| crystal | symmetry | functional | result | measured |
|---|---|---|---|---|
| In2BiSb | I-42d | r²SCAN+rVV10 | net magnetic moment μ 0.00 μB per atom | - |
| Ho3Th2Pa3O16 | Im-3m | HSE06 | formation enthalpy -3.91 eV per atom | - |
| BeZn2Si3As6 | Pna2_1 | r2SCAN | G 52 GPa; modulus of elasticity in tension 128 GPa | - |
| monoclinic zinc diphosphide | - | r2SCAN | formation enthalpy -0.33 eV per atom | ZnP2 (phase not stated): formation enthalpy = -101.7 kJ/mol, or -0.3513 eV/atom (298 K, relative to white phosphorus) |
| V4Ni2Pt3 | Immm | r2SCAN | formation enthalpy -0.47 eV per atom | - |
| Mg3Ti13C8 | Pm-3m | r2SCAN | G 100 GPa; modulus of elasticity in tension 242 GPa | - |
| KHf4N5 | R-3m | r2SCAN | dominant facet family's share of the equilibrium crystal shape (ECS) area 51 %; elongation of the Wulff shape 1; sphericity Ψ of the equilibrium particle shape 0.72; formation energy of a 5-nanometer particle -1.587 eV per atom | - |
| RbNaTeO3 | P2_1/c | r²SCAN+rVV10 | electron DOS mass 1.04 m_e; hole density-of-states effective mass 3.47 m_e; minimum energy separation to the next conduction band for states near the CBM 0.18 eV; minimum directional electron effective mass 0.78 m_e; electron effective mass in the heaviest direction 1.87 m_e; abs(Ec↑ − Ec↓) 0.00 eV | - |